[PET-OMat-S (machine-learned potential)] NaLaHf2O6 (Imm2), Sb_Hf center, 1 in every 8 substituted: energy of substitution = 7.17 eV